We ran DFT-r2SCAN on a (100)-oriented surface of Pd3Co (space group P4/mmm) (top layer CoPd, then 2 Pd) and found that its work function is 4.46 eV.

We ran DFT-r2SCAN on one carbon and one yttrium atom with their lattice sites swapped in tetragonal yttrium dicarbide (space group I4/mmm) (charge: 0) (remark: ends as another defect, in which an exchanged atom lies far from the site that it was given) and found that its energy to exchange two nearby atoms is 7.03 eV.

When Sn on Hf's site next to Sn on Hf's site in monoclinic HfO2 (space group P21/c) is calculated with PBE0 (remark: some electrons of Sn_Hf–Sn_Hf(-4) may be the host's own; the host may rearrange around Sn_Hf–Sn_Hf(-4)), the binding energy (positive if they attract) (Sn_Hf(-2) + Sn_Hf(-2) → Sn_Hf–Sn_Hf(-4)) is -0.52 eV.

We ran r2SCAN with HSE06 band edges on K replacing Ba in BaZn2As2O8 (space group P21/c) and found that its emission width at 300 K (electron capture at charge 0) is 0.69 eV.